DFT results

MACE-MPA-0 (machine-learned potential) predicts that Ni2CuSn (P3m1, no. 156) (remark: without LO-TO splitting) has a maximum zone-center phonon frequency (no LO-TO splitting) of 215 cm^-1.

SevenNet-0 (machine-learned potential) predicts that SrAuMnAs2 (I-4m2, no. 119) (remark: without LO-TO splitting) has a maximum zone-center phonon frequency (no LO-TO splitting) of 153 cm^-1.

rev-vdW-DF2 gives a sheet of As (remark: without LO-TO splitting) a maximum zone-center phonon frequency (no LO-TO splitting) of 305 cm^-1.

DFT (PBEsol) gives AgTe (F-43m) (on the lattice of AgSe) (remark: without LO-TO splitting) a maximum zone-center phonon frequency (no LO-TO splitting) of 209 cm^-1.

MACE-MPA-0 (machine-learned potential) gives Co3Ni3P2As4 (Cm, no. 8) (remark: without LO-TO splitting) a maximum zone-center phonon frequency (no LO-TO splitting) of 364 cm^-1.

PET-OMat-S (machine-learned potential) predicts that WHfO4 (Cmmm, no. 65) (remark: doubtful: it relaxed to a cell whose proportions differ from the given one's by over 8%; without LO-TO splitting) has a maximum zone-center phonon frequency (no LO-TO splitting) of 737 cm^-1.

PET-MAD-S 1.6 (machine-learned potential) gives GeBi2Se2Te2 (Imm2) (remark: without LO-TO splitting) a maximum zone-center phonon frequency (no LO-TO splitting) of 215 cm^-1.

DFT (PBEsol) gives AlGaB2N4 (Amm2, no. 38) ([001] axis strained uniaxially by -2%) (remark: without LO-TO splitting) a maximum zone-center phonon frequency (no LO-TO splitting) of 943 cm^-1.